First-principles data

compound & case & functional & remark & E$_{th}$ (thermochemical, 0 K) [eV] \\
\hline
gas-phase dissociative ionization e⁻ + SiEt3Cl → SiEt3⁺ + Cl + 2 e⁻ & - & r²SCAN-D4//ωB97X-D3(BJ) & not checked against measurements & 11.04 \\
dissociative attachment of a free electron to AsH$_2$Br (gas phase, products AsH$_2$⁻ and Br) & - & B2GP-PLYP-D3(BJ)//ωB97X-D3(BJ) & not checked against measurements & 1.43 \\
gas-phase ion-pair formation e⁻ + BH2Et → BH2⁻ + C2H5⁺ + e⁻ & - & ωB97M-V//ωB97X-D3(BJ) & not checked against measurements; a ground state's spin is unsure & 12.13 \\
electron-impact cracking of CF$_3$CHF gas to CF$_3$⁺ + CHF + 2e⁻ & parent molecule: 1,2,2,2-tetrafluoroethyl radical & CCSD(T)//ωB97X-D3(BJ) & not checked against measurements & 12.87 \\
gas-phase dissociative ionization e⁻ + Sc(MeCp) → Sc + MeCp⁺ + 2 e⁻ & - & PBE0-D3(BJ)//ωB97X-D3(BJ) & not checked against measurements; a ground state's spin is unsure & 11.57 \\
reaction WCl$_5$(g) + e⁻ → WCl$_4$⁺(g) + Cl⁻(g) + e⁻ & - & CCSD(T)//ωB97X-D3(BJ) & not checked against measurements & 7.34 \\
gas-phase dissociative ionization e⁻ + GeH2(NMe3) → GeH2 + NMe3⁺ + 2 e⁻ & - & ωB97M-V//ωB97X-D3(BJ) & not checked against measurements & 8.88 \\
gas-phase electron-impact dissociative ionization Rh(O$_2$CH)$_3$ + e⁻ → O$_2$CH⁺ (rearranged) + Rh(O$_2$CH)$_2$ + 2e⁻ & - & r²SCAN-D4//ωB97X-D3(BJ) & not checked against measurements & 10.89 \\
electron-attachment-induced OH loss from gas-phase SiO(OH)$_2$ giving SiO(OH)⁻ & - & CCSD(T)//ωB97X-D3(BJ) & not checked against measurements & 2.83 \\
gas-phase dissociative electron attachment e⁻ + Mo(NMe2)4 → Mo(NMe2)3 + NMe2⁻ & - & r²SCAN-D4//ωB97X-D3(BJ) & not checked against measurements & 2.33 \\
F⁻ production by DEA to gas-phase SiF(OH) with Si(OH) as the neutral fragment & - & CCSD(T)//ωB97X-D3(BJ) & not checked against measurements & 3.19 \\
gas-phase dissociative electron attachment e⁻ + MoCl2(OEt) → MoCl2⁻ + OEt & - & B2GP-PLYP-D3(BJ)//ωB97X-D3(BJ) & not checked against measurements; a structure keeps a stray imaginary mode & 1.65 \\
gas-phase dissociative ionization e⁻ + TaCl5(NCMe) → TaCl4(NCMe)⁺ + Cl + 2 e⁻ & NCMe: acetonitrile & ωB97M-V//ωB97X-D3(BJ) & not checked against measurements & 10.04 \\
gas-phase dissociative electron attachment e⁻ + Sb(vinyl)Cl2 → SbCl2 + C2H3⁻ & - & B2GP-PLYP-D3(BJ)//ωB97X-D3(BJ) & not checked against measurements & 2.23 \\
gas-phase dissociative ionization e⁻ + SiH(NMe2)3 → Si(NMe2)3 + H⁺ + 2 e⁻ & - & PBE0-D3(BJ)//ωB97X-D3(BJ) & not checked against measurements & 17.42 \\
gas-phase dissociative electron attachment e⁻ + InMe(SiH3) → In(SiH3)⁻ + CH3 & - & PBE0-D3(BJ)//ωB97X-D3(BJ) & not checked against measurements & 0.48 \\
gas-phase ion-pair formation e⁻ + InCl3(PMe3) → InCl3⁻ + PMe3⁺ + e⁻ & - & r²SCAN-D4//ωB97X-D3(BJ) & not checked against measurements & 6.53 \\
dissociative attachment of a free electron to WOF$_4$ (gas phase, products WF$_4$⁻ and O) & - & ωB97M-V//ωB97X-D3(BJ) & not checked against measurements & 4.84 \\
reaction BCl$_2$(NH$_2$)(g) + e⁻ → BCl$_2$(g) + NH$_2$⁺(g) + 2e⁻ & - & ωB97M-V//ωB97X-D3(BJ) & not checked against measurements & 16.98 \\
gas-phase dissociative electron attachment e⁻ + IrCp(CO)(SMe2) → IrCp(SMe2)⁻ + CO & - & ωB97M-V//ωB97X-D3(BJ) & not checked against measurements & 2.23 \\
gas-phase dissociative electron attachment e⁻ + SnMe3(vinyl) → SnMe2(vinyl)⁻ + CH3 & - & ωB97M-V//ωB97X-D3(BJ) & not checked against measurements & 1.27 \\
gas-phase dissociative ionization e⁻ + Hguan → (CH3)2CHNHC(N(CH3)2)NC(CH3)2 + H⁺ + 2 e⁻ & parent molecule: N,N'-diisopropyl-N'',N''-dimethylguanidine & B2GP-PLYP-D3(BJ)//ωB97X-D3(BJ) & this method's mean absolute error is over its lab check's limit & 17.31 \\
gas-phase dissociative ionization e⁻ + RuCpMe(CO) → RuCp(CO) + CH3⁺ + 2 e⁻ & - & ωB97M-V//ωB97X-D3(BJ) & not checked against measurements & 12.23 \\
gas-phase ion-pair formation e⁻ + Ru(allyl)Br → Ru(allyl)⁺ + Br⁻ + e⁻ & - & r²SCAN-D4//ωB97X-D3(BJ) & not checked against measurements & 7.04 \\